Calculated properties

| crystal | case | theory | bond length averaged over the stretching bonds [Å] |
|---|---|---|---|
| (101) surface of α-cristobalite SiO2 with 4.9 Q³ silanols/nm² | band of the symmetric C-H stretch of CH3 bonded to Si (3 modes per cell) at the reacting site before the step O-SiMe3* + InMe3 → O-InMe2* + SiMe4 (earlier: SiMe3(NMe2) binds at O-H and loses NMe2 as HNMe2), 1.6 nm² cell | PBEsol | 1.104 |